Computed values

the reaction IrCp(CO)2* → Ir(CO)2* + (Cp)* on Ir(111) precovered with 5.6 CO per nm² (1.61 nm² cell) was studied in RPBE//rev-vdW-DF2, where its transition-state level on the energy profile, with the gas-phase reactant as zero equals 1.14 eV and its transition-state destabilization relative to the clean surface, both energies referenced to the gas (positive = less stable) equals 2.07 eV.
RuCl₄* dissociation into RuCl₃* and Cl* on Al-terminated RuAl(100) with 16.7 preadsorbed H atoms per nm² (1.07 nm² cell) was studied in optB88-vdW//rev-vdW-DF2 (remark: the same calculation in rev-vdW-DF2 missed its lab check on clean surfaces' barriers; the layer rearranges into a higher form than its reference, and a lower one may exist; any barrier to entering the layer is left out), where its transition-state level on the energy profile, with the gas-phase reactant as zero equals -6.36 eV.
Within RPBE//rev-vdW-DF2, the dissociation RuCl₄* → RuCl₃* + Cl* on the mixed Ru/Si-terminated RuSi(110) surface (CsCl structure) precovered with 4.1 N(CH₃)₂ per nm² (0.97 nm² cell) (remark: the saddle has no imaginary mode on a rigid slab; the surface itself rearranges; the layer rearranges into a higher form than its reference, and a lower one may exist; any barrier to entering the layer is left out) is found to have a transition-state level on the energy profile, with the gas-phase reactant as zero of 1.57 eV.
the WSi₂(112) surface reaction SiCl₄* → SiCl₃* + Cl* (tetragonal structure, Si-terminated slab, 8.0 at./nm² of preadsorbed Cl) (1.24 nm² cell) was studied in optB88-vdW//rev-vdW-DF2 (remark: the same calculation in rev-vdW-DF2 missed its lab check on clean surfaces' barriers; the layer has a lower arrangement that the search missed; the barrier may be too high, as the path starts above the reactants' lowest state; the surface itself rearranges; the layer rearranges into a higher form than its reference, and a lower one may exist; may include a further rebuilding of the surface), where its transition-state level on the energy profile, with the gas-phase reactant as zero equals 2.55 eV.
Within rev-vdW-DF2, the reaction Ru(acac)2(CO)2* → Ru(CH3C(O)CHC(CH2)O)(acac)(CO)2* + H* on Ru(0001) precovered with 5.0 CH3 per nm² (1.59 nm² cell, acac: acetylacetonate) (remark: this method missed its lab check on clean surfaces' barriers; any barrier to entering the layer is left out) is found to have a transition-state level on the energy profile, with the gas-phase reactant as zero of -1.36 eV.
Within rev-vdW-DF2, the splitting of surface-bound SiH₄ into adsorbed SiH₃ and one hydrogen adatom on the silicon-terminated (112) face of tetragonal MoSi₂ precovered with 4.8 chlorine atoms per square nanometer (1.24 nm² cell) (remark: this method missed its lab check on clean surfaces' barriers; the saddle has no imaginary mode on a rigid slab; any barrier to entering the layer is left out) is found to have a transition-state level on the energy profile, with the gas-phase reactant as zero of 0.01 eV.
the reaction Mo(PhMe)2* → Mo(cyclo[C(CH2)CHCHCHCHCH])(PhMe)* + H* on Mo(110) precovered with 9.1 O per nm² (1.75 nm² cell) was studied in r2SCAN+rVV10//rev-vdW-DF2 (remark: the same calculation in rev-vdW-DF2 missed its lab check on clean surfaces' barriers; the barrier may be too high, as the path starts above the reactants' lowest state; the layer rearranges into a higher form than its reference, and a lower one may exist; any barrier to entering the layer is left out), where its transition-state level on the energy profile, with the gas-phase reactant as zero equals -0.65 eV.
the reaction HCOOH* → COOH* + H* on Rh(111) precovered with 1.9 (EtCp) per nm² (1.57 nm² cell) was studied in r2SCAN+rVV10//rev-vdW-DF2 (remark: the same calculation in rev-vdW-DF2 missed its lab check on clean surfaces' barriers; any barrier to entering the layer is left out; the slab's lower magnetic state isn't used), where its transition-state level on the energy profile, with the gas-phase reactant as zero equals -0.44 eV.
the reaction Cu(hfac)(vtms)* → Cu(hfac)* + vtms* on Al-terminated θ-CuAl2(001) precovered with 13.7 H per nm² (1.83 nm² cell, hfac: hexafluoroacetylacetonate, vtms: vinyltrimethylsilane, SiC5H12) was studied in r2SCAN+rVV10//rev-vdW-DF2 (remark: the same calculation in rev-vdW-DF2 missed its lab check on clean surfaces' barriers; the barrier may be far too high, as the path may not begin at the reactant's lowest pose; the saddle has no imaginary mode on a rigid slab; the surface itself rearranges; the layer rearranges into a higher form than its reference, and a lower one may exist; may include a further rebuilding of the surface; further bonds break past the saddle), where its transition-state level on the energy profile, with the gas-phase reactant as zero equals -1.43 eV.
the splitting of surface-bound IrF₆ into surface-bound IrF₅ and F on the Al/Ir-terminated (110) face of IrAl already carrying 7.8 adsorbed hydrogen atoms per square nanometer (1.02 nm² cell) was studied in rev-vdW-DF2 (remark: this method missed its lab check on clean surfaces' barriers; the layer rearranges into a higher form than its reference, and a lower one may exist), where its transition-state level on the energy profile, with the gas-phase reactant as zero equals -4.27 eV.
Within r2SCAN+rVV10//rev-vdW-DF2, the reaction Ni(tmeda)Cl2* → NiCl2* + tmeda* on Ni/Si-terminated NiSi(111) precovered with 3.9 I per nm² (1.54 nm² cell, tmeda: tetramethylethylenediamine) (remark: the same calculation in rev-vdW-DF2 missed its lab check on clean surfaces' barriers; the path may rise further; any barrier to entering the layer is left out; only an estimate, as no saddle converged; may be bound too weakly, as this method favours another spin) is found to have a transition-state level on the energy profile, with the gas-phase reactant as zero of -1.00 eV.
Within rev-vdW-DF2, the splitting of surface-bound Si₂H₆ into surface-bound SiH₃SiH₂ and H on the Co/Si-terminated (100) face of CoSi already carrying 8.5 adsorbed chlorine atoms per square nanometer (1.17 nm² cell) (remark: this method missed its lab check on clean surfaces' barriers; the layer rearranges into a higher form than its reference, and a lower one may exist) is found to have a transition-state level on the energy profile, with the gas-phase reactant as zero of 0.82 eV.
Ni(CH₂CHCH₂)₂* dissociation into Ni(CH₂CHCH₂)(CH₂CHCH)* and H* on Si-terminated NiSi₂(111) with 7.8 preadsorbed Cl atoms per nm² (1.15 nm² cell) was studied in rev-vdW-DF2 (remark: this method missed its lab check on clean surfaces' barriers; the surface itself rearranges; the layer rearranges into a higher form than its reference, and a lower one may exist), where its transition-state level on the energy profile, with the gas-phase reactant as zero equals 1.55 eV.
the reaction Si2H6* → SiH3SiH2* + H* on Si-terminated PtSi(011) (axes b < a < c) precovered with 6.3 Cl per nm² (1.58 nm² cell) was studied in RPBE//rev-vdW-DF2, where its transition-state level on the energy profile, with the gas-phase reactant as zero equals 1.48 eV.
Within RPBE//rev-vdW-DF2, Nb(CH₃)₃Cl₂(ads) → Nb(CH₃)₂Cl₂(ads) + CH₃(ads) on NbSi₂(101̄2) (Si termination, Cl precoverage 7.8 nm⁻²) (1.53 nm² cell) (remark: the layer has a lower arrangement that the search missed; the surface itself rearranges; any barrier to entering the layer is left out; DFT didn't follow the whole path) is found to have a transition-state level on the energy profile, with the gas-phase reactant as zero of 1.65 eV.
Within rev-vdW-DF2, the surface reaction Si₂Cl₆(ads) → 2 SiCl₃(ads) on Si-terminated Mo₃Si(110) with 3.0 PF₃ per nm² coadsorbed (1.35 nm² cell) (remark: this method missed its lab check on clean surfaces' barriers; the layer rearranges into a higher form than its reference, and a lower one may exist; any barrier to entering the layer is left out; only an estimate, as no saddle converged) is found to have a transition-state level on the energy profile, with the gas-phase reactant as zero of 0.02 eV.